Simulation summary

Compound	Space group	System	Theory	Result
Al3As2CuSe2	P-4m2	-	MACE-MPA-0 (machine-learned potential)	minimum optical phonon frequency ω_min at the Γ point (imaginary modes negative) 51.95 cm^-1
As2In4NP	P3m1	(10-10) plane strained biaxially by +1.5%	SevenNet-0 (machine-learned potential)	volume 25.4 Å³ per atom